{"formula": "ordered CsI2.5Cl0.5", "sg": "No. 166", "xc": "r2SCAN0", "calculated band gap [eV]": 3.17}
{"formula": "AgS2Sc", "sg": "No. 164", "xc": "LDA", "calculated band gap [eV]": 0.48}
{"formula": "InNi5", "sg": "No. 189", "xc": "r2SCAN", "remark": "doubtful", "bulk modulus [GPa]": 173}
{"formula": "ordered Ge0.5Si0.5O2", "sg": "No. 65", "case": "under an applied pressure of 16 GPa", "xc": "HSEsol", "calculated smallest direct gap [eV]": 5.960}
{"formula": "tungsten monophosphide", "sg": "No. 194", "case": "initially NiAs-type", "xc": "PBEsol", "density of states within about 0.2 eV of the Fermi level [states/eV per atom]": 0.369, "mean Fermi velocity [10⁵ m/s]": 7.022, "Drude plasma energy (mean over directions) [eV]": 6.082, "Drude plasma energy (in the basal plane) [eV]": 5.411, "Drude plasma energy (along c) [eV]": 7.240, "resistivity times mean free path, ρλ (mean over directions) [10⁻¹⁶ Ω m²]": 10.16}
{"formula": "NaLaHf2O6", "sg": "R3", "xc": "r2SCAN", "mean electronic relative permittivity": 4.237, "long-wavelength refractive index (mean over directions)": 2.058, "birefringence (extraordinary less ordinary index)": -0.044}
{"formula": "Ga5LaNi", "sg": "No. 123", "xc": "MACE-MPA-0 (machine-learned potential)", "remark": "without LO-TO splitting", "highest zone-center phonon [cm⁻¹]": 215}
{"formula": "ordered In0.5Al0.5N", "sg": "No. 156", "case": "uniaxial strain ∥ [0001]: -0.75%", "xc": "PBEsol", "energy relative to the unstrained cell [meV/atom]": 0.622, "uniaxial stress, positive in tension [GPa]": -1.886}